| Compound | Space group | Case | Method | Remark | Result |
|---|---|---|---|---|---|
| tetragonal rutile tin dioxide | - | Sn-site Na | r²SCAN | this charge state isn't settled | r_min(Na–O), charge state q = +1 2.13 Å; Δr(Na) from the lattice site, q = +1 0.00 Å |
| tetragonal hafnium oxide | - | Hf-site Na | DD-RSH-CAM | this charge state isn't settled | r_min(Na–O), charge state q = -1 2.25 Å; Δr(Na) from the lattice site, q = -1 0.11 Å; r_min(Na–O), charge state q = -3 2.31 Å; Δr(Na) from the lattice site, q = -3 0.00 Å |
| rhombohedral indium gallium zinc oxide (ZnInGaO4) | R3m, #160 | In-site Na | r²SCAN | - | r_min(Na–O), charge state q = 0 2.18 Å; Δr(Na) from the lattice site, q = 0 0.31 Å; r_min(Na–O), charge state q = -1 2.31 Å; Δr(Na) from the lattice site, q = -1 0.05 Å; r_min(Na–O), charge state q = -2 2.32 Å; Δr(Na) from the lattice site, q = -2 0.00 Å |
| ferroelectric lithium tantalate | R3c, #161 | Ta-site Na | HSE | this charge state isn't settled | r_min(Na–O), charge state q = +4 2.16 Å; Δr(Na) from the lattice site, q = +4 0.78 Å; r_min(Na–O), charge state q = +3 2.09 Å; Δr(Na) from the lattice site, q = +3 0.77 Å; r_min(Na–O), charge state q = -1 2.07 Å; Δr(Na) from the lattice site, q = -1 0.42 Å |
| rhombohedral ordered PbZr0.5Ti0.5O3 | R3m, #160 | Ti-site Na | DD-RSH-CAM | this charge state isn't settled | r_min(Na–O), charge state q = +2 2.14 Å; Δr(Na) from the lattice site, q = +2 0.18 Å; r_min(Na–O), charge state q = -3 2.15 Å; Δr(Na) from the lattice site, q = -3 0.08 Å |
| wurtzite zinc oxide | - | Zn-site Na | DD-RSH-CAM | - | r_min(Na–O), charge state q = +1 2.10 Å; Δr(Na) from the lattice site, q = +1 0.49 Å; r_min(Na–O), charge state q = 0 2.13 Å; Δr(Na) from the lattice site, q = 0 0.03 Å; r_min(Na–O), charge state q = -1 2.16 Å; Δr(Na) from the lattice site, q = -1 0.01 Å |
| B-tantalum pentoxide | C2/c, #15 | Ta-site Na | DD-RSH-CAM | this charge state isn't settled | r_min(Na–O), charge state q = -1 2.14 Å; Δr(Na) from the lattice site, q = -1 0.28 Å; r_min(Na–O), charge state q = -3 2.14 Å; Δr(Na) from the lattice site, q = -3 0.14 Å; r_min(Na–O), charge state q = -4 2.11 Å; Δr(Na) from the lattice site, q = -4 0.10 Å |
| zircon-type ZrSiO4 | - | Na interstitial defect | HSE | this charge state isn't settled | r_min(Na–O), charge state q = -1 2.04 Å |
| triclinic ordered Hf0.5Zr0.5O2 | P-1, #2 | Hf-site Na, chemically ordered alloy | HSE | - | r_min(Na–O), charge state q = +1 2.05 Å; Δr(Na) from the lattice site, q = +1 0.67 Å; r_min(Na–O), charge state q = 0 2.15 Å; Δr(Na) from the lattice site, q = 0 0.27 Å; r_min(Na–O), charge state q = -1 2.20 Å; Δr(Na) from the lattice site, q = -1 0.17 Å |
| hexagonal lanthanum oxide | P-3m1, #164 | Na interstitial defect | HSE | this charge state isn't settled | r_min(Na–O), charge state q = 0 2.35 Å; r_min(Na–O), charge state q = -1 2.33 Å |